First-principles data

crystal & space group & case & method & remark & near-Fermi-level density of states (DOS, window half-width ≈ 0.4 eV) [states/eV per atom] \\
\hline
Sc2CuGa2 & P4/mbm & neutral gallium vacancy (V_Ga), 30-atom cell & r2SCAN+rVV10 & - & 0.595 \\
Ti3S4Se2 & P3m1 & - & LDA & - & 0.296 \\
Zr5BN4 & I4/m & titanium dopant on a zirconium site (Ti_Zr) (next to 1 B and 5 N), 1 in 15 & HSE & - & 0.231 \\
Pt5NiGeSi2 & C2 & - & GGA-PBEsol & - & 0.328 \\
La2Ru2CGe2 & C2/m & calcium dopant on a lanthanum site (Ca_La), 1 in 8 & r2SCAN+SOC & - & 0.475 \\
TiIrSi & P31m & neutral silicon vacancy (V_Si) (next to 6 Ir and 3 Ti), 27-atom cell & GGA-PBEsol & doubtful: the average over energy may be far from the value at the Fermi level itself, and can even change the other way & 0.647 \\
Cu2GeSTe2 & Cm & - & vdW-DF-cx & - & 0.314 \\
ZrNb2N3 & R32 & neutral niobium vacancy (V_Nb) (site 2 of 2), 48-atom cell & HSE & - & 0.248 \\